Simulation summary

Formula & Case & Method & Remark & Arrhenius activation energy referenced to the adsorbed state at 250 °C [eV] & log10(ν / s⁻¹) of the reaction out of the adsorbed state at 250 °C & log k (base 10, k in s⁻¹) for the surface reaction from the adsorbed state at 250 °C & log10 of the backward rate constant (s⁻¹) at 250 °C & Ea,des of the gaseous product at 250 °C (Arrhenius) [eV] & log10 of the prefactor of desorption of the gaseous product in s⁻¹ at 250 °C \\
\hline
bare Mo(110) surface & reaction [C6H5N]H* + AlEt3 → [C6H5N]AlEt2* + C2H6 (AlEt3 = triethylaluminium) at a full inhibitor layer of aniline (bound by aniline → C6H6N* + ½ H2; 2.6 per nm²), 10 Pa gas pressure, 1.54 nm² cell & transition-state theory on r2SCAN+rVV10 & not checked against measurements; with estimated vibrations & 1.15 & 13.0 & 2.0 & -1.3 & 0.32 & 15.3 \\